[RPBE on r²SCAN geometries] Ti5Si3 (P6_3/mcm, hexagonal), Si-site Cr (CrSi) (remark: not checked against measurements): heat of solution of chromium (references: bulk Cr and bulk Si) = 2.92 eV
[PBEsol on HSE06 geometries] wurtzite AlN (P63mc), Sc on Al's site next to Ti on Al's site, charge 0, spin 1/2, about Cs symmetry, nucleus: Sc with 4 N at 2.03 to 2.09 Å, part of the defect, 3.12 Å from the atom with the most spin (remark: transition-metal guests' couplings missed their lab check): isotropic component of the ⁴⁵Sc hyperfine interaction = -7.61 MHz, anisotropic hyperfine constant b of ⁴⁵Sc (A∥ = a + 2b) = 4.30 MHz
[PBEsol ΔSCF on HSE06 geometries] Si(001) with an overlayer of HfO2, Si atom (bonded to 2 O at 1.61 to 1.76 Å and 2 Si at 2.33 to 2.35 Å; 2.4 Å from the defect's centre; 0.5 Å into the Si from the interface) at an O vacancy with added H (charge +3; 0.5 Å into the amorphous HfO2 from the interface) in a stack (remark: atoms' shifts narrowly missed their lab check; one small model of the interface; includes a wider rearrangement of the stack; atoms move off their sites; the passivant doesn't stay bonded at the defect; the frozen core made Si's shifts 12% too large in test molecules): XPS binding-energy shift of Si 2p from the same atom's defect-free value = 0.17 eV, contribution of initial-state effects to the silicon 2p XPS shift compared with the same atom without the defect = 0.12 eV, final-state term of ΔE_B(Si 2p) relative to the same atom in the defect-free model = 0.05 eV
[r²SCAN] amorphous 5:1:6 indium-gallium-zinc oxide, O atom (bonded to 1 In, 1 Ga and 1 Zn; 2.84 Å from the defect) at an O vacancy with one H 2.7 Å away (charge -1; as H on metal; the missing O was bonded to 1 In, 1 Ga and 1 Zn; the metals nearest to the vacant site are Ga at 1.6 Å, Zn at 1.7 Å, In at 2.3 Å, Zn at 3.2 Å and Zn at 3.7 Å) (remark: not checked against measurements; a learned potential made the glass; it may ionize in a larger cell; metals trap two of the electrons, and in HSE06 such forms are almost never as stable as charge +1; without the cell's charged background, about 0.2 eV higher per unit of positive charge; with the core hole its sign may differ): O 1s binding energy shift in the initial-state approximation, relative to the O mean in the pristine film = -0.26 eV, change in the atom's initial-state O 1s binding energy on introducing the defect = -0.47 eV
[HSE06-D3(BJ)//r²SCAN+rVV10] otherwise H-covered Ge(001)-2×1, reaction Ge2H6(g) → GeH3* + GeH3* (dissociative adsorption; GeH3 goes to the B atom and GeH3 to the Ge atom) at the two atoms of one dimer (bare Ge and bare B), 2.56 nm² cell (remark: not checked against measurements; other bonds change too; the product isn't quite the equation's): reaction energy relative to the separated reactants = -1.02 eV
[r²SCAN ΔSCF on r²SCAN+rVV10 geometries] uncovered (110) face of molybdenum, Ti atom (bonded to 4 O) of intact adsorbed Ti(OiPr)4, coverage = 0.65/nm2 (remark: its lab check passed, but had no case like this; its calibration, in a metal, may not carry over; less sure for a transition metal in a compound): Ti 2p3/2 binding energy (referenced to the Fermi level, calibrated to one measured line) = 455.51 eV
[ωB97M-V//ωB97X-D3(BJ)] reactant complex of the gas-phase abstraction Cu(Me-amd) + CH3 → Cu(CH3NC(CH2)NCH3) + CH4, doublet; Me-amd: N,N'-dimethylacetamidinate (remark: not checked against measurements): enthalpy change from the free reactants at 298 K = -105.2 kJ mol⁻¹
[ωB97M-V/SMD//B3LYP-D4] aqueous-phase Si–H scission by OH⁻ in the SiH(SiH3)F-H cluster model of Si, 3 extra explicit H2O, [etchant] = 1 M, associative pathway (remark: this method missed its lab check; no saddle was found, so a constrained structure stands in for it): G(TS1) − G(separated reactants) for Si–O bond formation with H transfer at 25 °C = 29.1 kJ mol⁻¹, ΔG‡(TS2) with respect to the separated reactants for Si–H bond scission at 25 °C = 19.9 kJ mol⁻¹
[ωB97M-V//ωB97X-D3(BJ)] the gas-phase dissociative electron attachment e⁻ + PtCpMe3 → PtMe3⁻ + Cp (remark: not checked against measurements): thermodynamic energy threshold E_thr at 0 K = 1.25 eV
[HSE06] C on Si's site near the interface of nitrided SiO2 on the polar faces of 4H-SiC, 1.1 Å into the 4H-SiC from interface 2, the C face, (000-1), of 4H-SiC against nitrided SiO2, at a site bonded to 2 C + 2 N, Fermi level at the VBM of 4H-SiC, against graphite and Si (remark: one site in one model; includes a wider rearrangement of the stack; its rebonding leaves an atom further out short of a bond; not checked against measurements): defect formation energy in charge state +1 = 3.94 eV
[r²SCAN] TaP (I4_1md, tetragonal), freestanding [100]-oriented nanowire, 1.7 nm in diameter,, Ta24P24 per period, 48 atoms in total (remark: not checked against measurements; magnetic here, unlike the bulk, perhaps spuriously): E − E_bulk per atom at 0 K = 0.565 eV per atom, energy relative to bulk, normalised to the nominal surface area (T = 0 K) = 2.44 J m⁻²
[PBEsol on r²SCAN+rVV10 geometries] a free-standing (100) film of 6 cation layers cut from polar orthorhombic (Pca21) Hf0.5Zr0.5O2, polar axis c, Hf and Zr in alternate planes, 1×2 cell, bare, doped with 2 Nd for Hf and 1 O vacancy per 51 Å² cell, dopants in the second cation layer at the face with the lower vacuum level before doping (remark: the same calculation in r2SCAN+rVV10 missed its lab check; the doped film is only metastable; the doped film is only metastable with the dopants in the middle): segregation energy relative to the film midplane, with E_seg < 0 meaning segregation is favourable = -0.019 eV per Nd
[r²SCAN+rVV10] O vacancy near the SiO2/strained-Si0.5Ge0.5(001) interface, strain set by Si, 2.0 Å into the amorphous SiO2 from interface 1, total charge 0, reaction: Si-Si + HF → Si-F + H-Si (remark: one path at one site in one model; an end point may not be fully relaxed; more than one step, with one saddle converged; the path dips below its end; the products have a lower arrangement; not checked against measurements): reverse barrier = 1.65 eV
[r²SCAN molecular dynamics] reconstructed amorphous InGaZnO4 with OH, recoil ejection of In from the surface, kick along the outward normal to the In atom, which has 6 In-O bonds to the surface and lies 2.19 Å below the highest atom, 1.16 nm² cell at 0 K, one trajectory after a recoil of 10.3 eV, the departing fragment being the kicked atoms with any ligands that hung on them, less any that have broken away (remark: may be off, as the trajectory didn't conserve energy well; a learned potential made the glass): spin moment integrated in the departing fragment's atomic spheres at 13.3 fs = 0.00 Bohr magnetons, spin moment integrated in the departing fragment's atomic spheres at 26.8 fs = 0.00 Bohr magnetons, spin moment integrated in the departing fragment's atomic spheres at 41.8 fs = 0.00 Bohr magnetons, spin moment integrated in the departing fragment's atomic spheres at 59.8 fs = 0.00 Bohr magnetons, spin moment integrated in the departing fragment's atomic spheres at 83.8 fs = 0.00 Bohr magnetons, spin moment integrated in the departing fragment's atomic spheres at 116.8 fs = 0.00 Bohr magnetons
[DD-r²SCAN] HfZrO4 (Pc), Mg on Hf's site next to interstitial H, net spin 1 μB at charge -2 and 0 μB at charge -3 (remark: one charge is never the lowest (negative U); a lower electronic state was found; the pair isn't bound at some charges; one vibration describes it poorly; the carrier moves to other atoms on the way, and a lower barrier may exist; the carrier changes its orbital on the way; the host also self-traps holes; such barriers missed their lab check, and real ones can be far lower): E_b,p (classical, CC diagram, q = -3 before capture) = 0.68 eV, Marcus barrier for valence-band hole capture by the -3 charge state = 0.07 eV
[r²SCAN on r²SCAN+rVV10 geometries] GeO2 in non-crystalline form, reaction Ge-O + CH3OH → Ge-OCH3 + H-O of one molecule with one Ge-O bond, attack on the Ge of an GeO4 unit at one 1.75 Å bond chosen for a low saddle point, leaving O shared by 2 Ge with a bridging angle of 113° (remark: barely checked against measurements; a learned potential made the glass; probably about 0.2 eV too low, to judge by coupled cluster on molecules; the attacked bond doesn't fully break): E(TS) − E(free molecule) − E(empty glass) = 0.05 eV, barrier to reaction from the molecule's energetically most favourable state beside the bond = 0.54 eV
[ωB97M-V/SMD//B3LYP-D4] second transition state for cleavage of the Si-N bond in the silicon nitride cluster model Si(NH2)2(OH)-NHSiH3 by aqueous OH⁻, 6 further explicit waters, etchant at 1 mol/L, associative path; at this point: H transfer: Wiberg bond index (WBI) for the Si-N bond to the departing group = 0.71, charge of the central Si in Knizia's intrinsic atomic orbital scheme = 1.74 e, IAO atomic charge on the departing N atom = -1.15 e
[ωB97M-V without VV10//ωB97X-D3(BJ)] gaseous SbCl2(NHtBu), name: (tert-butylamido)dichloroantimony (remark: not checked against measurements): isotropic static electronic polarizability = 19.0 Å3
[HSE06] HfO2 (Pca2_1, orthorhombic), complex formed by Hf-site Al and Hf-site Sc (AlHf–ScHf), charge -1, spin 1/2, about C1 symmetry, nucleus: Hf with 7 O at 2.06 to 2.33 Å, 3.61 Å from the atom with the most spin (remark: this charge is never the stable one; the electron may be partly the host's own): Voronoi spin population of the atom = -0.001 electrons, d-projected spin magnetization within the atom's PAW sphere = -0.001 electrons
[HSE06 on r²SCAN geometries] a-GaZnO (Ga:Zn = 1:2), Zn atom (bonded to 4 O; 2.64 Å from the defect) at interstitial H (charge -1; as a hydroxyl; nearest metals Ga at 2.4 Å, Ga at 2.6 Å, Zn at 2.6 Å, Zn at 2.8 Å and Zn at 3.0 Å) (remark: such values missed their lab check; a learned potential made the glass; metals trap two of the electrons, and in HSE06 such forms are almost never as stable as charge +1): electric quadrupole interaction constant C_Q(⁶⁷Zn) = 28.6 MHz
[TASK on r²SCAN geometries] In-doped Si (Fd-3m, 3.9×10²⁰ cm⁻³, 0.781 at.% substitutional In), periodic charge-neutral doping, pristine r2SCAN lattice constants, SOC not included (remark: not checked against measurements): doped-to-undoped band velocity ratio at the Fermi surface, corrected for supercell band folding = 0.90, unfolded-band spectral weight at k_F = 73 %, In-projected weight of the band at E_F = 8.4 %, projected weight of the undoped band on the atom to be replaced, at the Fermi surface = 0.8 %
[r²SCAN with HSE06 band edges] WO3 (P2_1/c, monoclinic), W-site Y (YW) (remark: a further charge may be stable): q_max (stable charge states) = -1 e, q_min (lowest stable charge state) = -3 e
[r²SCAN-D4//rev-vdW-DF2] solid Dy(bipy)(hfac)3, ordered model of a disordered molecular solid, P21/c symmetry, primitive-cell Z = 8 (remark: the same calculation in rev-vdW-DF2 missed its lab check on differences between like compounds): static-lattice sublimation energy = 161.3 kJ mol⁻¹, sublimation enthalpy at 298 K, estimated as the static lattice energy magnitude minus 2RT = 156.3 kJ mol⁻¹, dispersion component (D4) of the static energy of sublimation = 104.5 kJ mol⁻¹
[collision-limit rate theory on ωB97M-V//ωB97X-D3(BJ)] the gas-phase ligand exchange TiH2F2 + AlH3 → TiH3F + AlH2F (remark: not checked against measurements; no saddle was found, and the real rate may be far lower; the pair may be trapped as a complex): upper bound on log10(reaction probability per collision) at 100 °C (high-pressure limit) = -5.5, upper bound on log10(reaction probability per collision) at 200 °C (high-pressure limit) = -4.3, upper bound on log10(reaction probability per collision) at 300 °C (high-pressure limit) = -3.4, upper bound on log10(reaction probability per collision) at 400 °C (high-pressure limit) = -2.9